Compound & Symmetry & Functional & Computed energy band gap [eV] \\
\hline
MgBeTe2 (magnesium beryllium telluride) & I-42d, No. 122 & r2SCANh & 3.03 \\
TaWO5 (tantalum tungsten oxide) & Pba2, No. 32 & r2SCAN+U & 0.99 \\
B2O2S & R32, No. 155 & HSE06 & 4.82 \\
Co4Ni4Pt intermetallic & I4/mmm, No. 139 & r2SCAN & 0.00 \\
Ca2CuIn intermetallic & I4/mmm, No. 139 & r2SCAN & 0.00 \\
Y3Fe4Rh2Ge2Si4 & I4/mmm, No. 139 & r2SCAN & 0.00 \\
MgTa2O4 & Pnnm & HSE06 & 2.36 \\
Lu6CdSnO12 (lutetium cadmium tin oxide) & P1, No. 1 & HSE06 & 4.60 \\
FeGeTe3 & C2/m, No. 12 & r2SCAN+rVV10 & 0.00 \\
YCu3O3 & P2/c & HSE06 & 1.67 \\
Ti2CrMn2C2 & I4/mmm & r2SCAN & 0.00 \\
Ti12CrAl3 & P-6m2 & r2SCAN & 0.00 \\